First-principles data

## TaAu$_{5}$ (C2/m), (100)-oriented surface, 17.9 Å film
vdW-DF3-opt1 results
remark: doubtful: it includes the strain energy of another functional's geometry
surface energy per unit area: 1.21 J/m2

## SrAu$_{2}$P (I$\bar{4}$m2), (100)-oriented surface, 6.5 Å film
PBEsol results
surface energy per unit area: 0.85 J/m2

## Ag$_{2}$HgSnS$_{3}$Te (Cm), (010)-oriented surface, 12.3 Å film
SevenNet-l3i5+D3(BJ) (machine-learned potential) results
surface energy per unit area: 0.44 J/m2

## TiNb$_{2}$N$_{3}$ (P$\bar{6}$m2), (11$\bar{2}$0)-oriented surface, 7.3 Å film
HSE06 results
remark: doubtful: it includes the strain energy of another functional's geometry
surface energy per unit area: 2.90 J/m2

## ZrTa$_{8}$Nb$_{2}$ (C2/m), (001)-oriented surface, 7.1 Å film
r2SCAN results
surface energy per unit area: 2.72 J/m2

## Ca$_{2}$HfPbO$_{6}$ (P2$_{1}$/c), (010)-oriented surface, 5.8 Å film
HSE06 results
surface energy per unit area: 1.11 J/m2

## CsNdS$_{2}$ (R$\bar{3}$m), (11$\bar{2}$0)-oriented surface, 4.2 Å film
r²SCAN+SOC results
remark: doubtful: it includes the strain energy of another functional's geometry
surface energy per unit area: 0.46 J/m2

## Cd$_{2}$ZnSe$_{3}$ (P31m), (10$\bar{1}$0)-oriented surface, 6.3 Å film
PET-OMAD-S (machine-learned potential) results
surface energy per unit area: 0.32 J/m2

## CdIn$_{2}$GeAs$_{4}$ (I$\bar{4}$2m), (100)-oriented surface, 12.0 Å film
PBEsol results
surface energy per unit area: 0.92 J/m2

## LiYCu$_{2}$P$_{2}$ (P$\bar{3}$m1), (10$\bar{1}$0)-oriented surface, 13.6 Å film
HISS results
remark: doubtful: it includes the strain energy of another functional's geometry
surface energy per unit area: 1.57 J/m2

## CsCNSe (Pnma), (010)-oriented surface, 15.9 Å film
PBEsol results
surface energy per unit area: 0.09 J/m2

## FePd$_{2}$Au (P4/mmm), (110)-oriented surface, 5.9 Å film
BLYP results
remark: doubtful: it includes the strain energy of another functional's geometry
surface energy per unit area: 0.98 J/m2

## Os$_{2}$B$_{3}$ (P6$_{3}$/mmc), (10$\bar{1}$0)-oriented surface, 5.1 Å film
r2SCAN results
surface energy per unit area: 2.77 J/m2

## Y$_{6}$C$_{2}$N (C2/m), (010)-oriented surface, 5.3 Å film
r2SCAN results
surface energy per unit area: 1.48 J/m2

## PtAgBi2 (P-3m1), (11-20) surface, 8.9 Å film
PBEsol results
surface energy per unit area: 0.77 J/m2

## SrPtIn (Pnma), (010)-oriented surface, 6.8 Å film
TM results
remark: doubtful: it includes the strain energy of another functional's geometry
surface energy per unit area: 0.99 J/m2